formula	space group	case	theory	remark	displacement of Cr from the lattice site [Å]
3C-SiC	F-43m	Cr on Si's site, neutral, 2 unpaired electrons	r2SCAN	-	0.00
zinc-blende BP	-	point defect Cr_B, neutral defect with 3 unpaired electrons	r2SCAN	rough, as its electronic state depends on the k-points	0.16